Simulation summary

Q: What does DFT-HSE06 give for BaMgZn2 (R3m) (+1% uniaxial strain along [0001])?
A: The calculated band gap is 0.00 eV.

Q: What does DFT-PBEsol give for Cu4AuRu (No. 47)?
A: The calculated band gap is 0.00 eV.

Task: estimate the PBEsol+SOC result for TiCo2Ce2GeH2 (No. 99).
Answer: calculated band gap 0.00 eV

Task: estimate the DFT-HSE06 result for ZrBi2CaO6 (No. 187).
Answer: calculated band gap 1.56 eV

Q: What does evGW0@r2SCAN give for an ultrathin sheet of ScGeBiTe4 (under an in-plane biaxial strain of +1.5%) (remark: doubtful: the step to a band edge, which was taken from another method's bands, may not hold here)?
A: The calculated band gap is 1.42 eV.

Q: What does DFT-PBEsol give for Sn5AuCo4 (No. 123) (with the lattice vectors of Co4AuGa5)?
A: The calculated band gap is 0.00 eV.

Q: What does DFT-PBEsol give for ZrK2PoO6 (No. 225)?
A: The calculated band gap is 0.53 eV.

Task: estimate the GW (G₀W₀@r2SCAN) result for TiZrCa2O6 (No. 123).
Answer: calculated band gap 3.58 eV

Q: What does B1WC give for Sr2Ba2Se3Te (No. 139) (at 2 GPa)?
A: The calculated band gap is 2.57 eV.

Q: What does LMBJ give for GaInAg2S4 (No. 121)?
A: The calculated band gap is 1.61 eV.

When Cu2ZnSiSe4 (wurtz-stannite, Pmn21) at ambient pressure is measured, the band gap is 2.2 eV (indirect, E parallel to c, extrapolated to 0 K).
Task: estimate the DFT-HSE06 result for wurtzite-stannite copper zinc silicon selenide (at 1.5 GPa).
Answer: calculated band gap 1.80 eV

Experimentally, unstrained Tl2GeSe3 (triclinic, P-1) has a band gap of 1.7 eV.
Q: What does DFT-HSE06 give for Tl2GeSe3 (P-1) (+0.75% biaxial strain in the (001) plane)?
A: The calculated band gap is 1.82 eV.

Q: What does DFT-HSE06 give for Bi2WO6 (Aea2) (+2% biaxial strain in the (100) plane)?
A: The calculated band gap is 3.72 eV.

Q: What does HSEsol give for MoPt (Pmma) (-1.5% biaxial strain in the (001) plane)?
A: The calculated band gap is 0.00 eV.

Q: What does SCAN give for Ga4AlSb3As2 (No. 160)?
A: The calculated band gap is 0.00 eV.

Q: What does DFT-r2SCAN give for Ni2Ir3Fe (No. 65) (with the lattice vectors of FeCo3Ni2)?
A: The calculated band gap is 0.00 eV.

Task: estimate the DFT-PBEsol result for Ni8LaCaSr2 (No. 160) (at 8 GPa).
Answer: calculated band gap 0.00 eV

Q: What does r2SCAN+D3(BJ) give for Bi4Ag2Mg2Sr3 (No. 164) ((0001) plane strained biaxially by +2.4%)?
A: The calculated band gap is 0.00 eV.

Task: estimate the DFT-r2SCAN result for an ultrathin sheet of ReMo2WS8 (uniaxial strain of -2% parallel to the shortest primitive vector).
Answer: calculated band gap 0.00 eV

Task: estimate the vdW-DF-C09 result for Al2Ga6Se5S3 (No. 156) ((0001) plane strained biaxially by +1.5%).
Answer: calculated band gap 1.07 eV

Q: What does DFT-r2SCAN give for Mn3Cu5 (P2/m)?
A: The calculated band gap is 0.00 eV.

Q: What does vdW-DF-C09 give for FeBaGeO6 (No. 149)?
A: The calculated band gap is 0.00 eV.

Task: estimate the LAK result for ordered Fe3Sn0.5Ge0.5 (No. 123).
Answer: calculated band gap 0.00 eV

Q: What does SCAN give for CuYS2 (No. 12) (with the lattice vectors of YCuSe2)?
A: The calculated band gap is 1.98 eV.